Computed values

CrRh (R-3m) by vdW-DF3-opt2 (remark: not the ground state; doubtful) -> lowest optical-branch frequency at the BZ center (negative for an imaginary mode) 127.9 cm-1
monoclinic BeZn3SSe3 (Cm, No. 8) by PET-OMat-S (machine-learned potential) -> Hill shear modulus 32.87 GPa, modulus of elasticity (Hill average) 83.87 GPa, polycrystalline Poisson's ratio ν (Hill average) 0.276, aggregate compressional wave velocity VP 4.772 km s⁻¹, transverse acoustic velocity vT in polycrystalline form 2.656 km s⁻¹, elastic Debye temperature θD 318.6 K
rhombohedral Sr4Te3 (R-3m, No. 166) by GAM -> bulk modulus K 24 GPa
Lu3Fe2Co6Ni (R-3m) by r2SCAN -> calculated E_gap 0.00 eV
monoclinic TaHf5O12 (C2/m, No. 12) by PBEsol -> volume 12.2 A^3/atom
monoclinic Tl4HClBr2 (P2/m, No. 10) by PBEsol -> calculated minimum direct energy gap 1.983 eV
rhombohedral HgZnSSe (R3m, No. 160) by PBEsol -> volume 23.8 A^3/atom
tetragonal Pt4CoCuAl6 (I4/mmm, No. 139) by PBEsol -> volume 13.6 A^3/atom